Simulation summary

Ba3MgFe2O9 (P-3m1) / GAM / max. atomic spin moment ms 2.554 Bohr magnetons
LaRhPdIn2 (P4/nmm) / r2SCAN / volume 22.5 Å3/atom
Ta2Mn (I4/mmm), (001) face, 19.3-Å-thick slab / MACE-MPA-0 (machine-learned potential) / surface energy σ 2.54 J/m2
Rh2Co3Ru (P-1) / r2SCAN (remark: doubtful) / incompressibility 229 GPa
YbAl2Ge2 (P-3m1), (0001) face, 20.2-Å-thick slab / r²SCAN+SOC (remark: doubtful) / electronic DOS in a window of about ±0.2 eV centered on the Fermi energy 2.728 states/eV per atom
La2NSeF (C2/m), (110) face, 3.8-Å-thick slab / HISS (remark: doubtful: the cells may differ in a second way, such as a distortion that only some of them made, so their differences needn't come from the stated change) / calculated smallest direct gap 2.717 eV
CaYZn4 (Immm), neutral yttrium self-interstitial, 24-atom supercell, elemental reference states / r2SCAN / E_f 2.18 eV
monoclinic Ga2S3 (Cc), tellurium at the gallium position (site 1 of 2), 1 of 24 replaced / PBEsol / substitution energy E_sub 3.19 eV
In7PAs4Sb2 (R3m), neutral arsenic-on-indium antisite defect (site 3 of 7), 42 atoms per supercell / r2SCAN / net spin magnetisation per cell 0.000 Bohr magnetons / max. atomic spin moment ms 0.000 Bohr magnetons
ordered Hf1.5Ti1.5Si2 (Amm2) / r2SCAN / mean nearest-neighbour (NN) distance of titanium for a coordination number of 4 2.651 Å
BaWO4 (C2/c), Si substituting for O, 1 in 16 / DD-RSH-CAM (remark: doubtful) / calculated maximum gap around the Fermi energy 3.321 eV
RbSnCl3 (P21/m), (001) face, 7.8-Å-thick slab / HSE06 / IP 6.29 eV
CuIn6Sb2 (P-62m) / PBEsol / volume 24.4 Å3/atom
Fr3CuAg2Sb2 (C2/m) / PET-MAD-S 1.6 (machine-learned potential) / incompressibility 19 GPa
TiPt2 (Immm), (010) surface, 7.5 Å film / r2SCAN / electronic DOS in a window of about ±0.2 eV centered on the Fermi energy 1.031 states/eV per atom
RuRhAlSi (F-43m), neutral aluminum-on-silicon antisite defect, 32 atoms per supercell / HSE06 / electronic DOS in a window of about ±0.4 eV centered on the Fermi energy 0.163 states/eV per atom